LDA predicts that SrNbO2S (#123) has an electronic DOS in a window of about ±0.2 eV centered on the Fermi energy of 0.256 states/eV per atom, an arithmetic mean of the Voigt and Reuss shear moduli of 66.94 GPa, an isotropic Young's modulus in the Voigt–Reuss–Hill (VRH) scheme of 174.7 GPa, an elastic tensor component C11 of 352.3 GPa, an elastic tensor component C12 of 132.9 GPa and an elastic tensor component C13 of 44.47 GPa.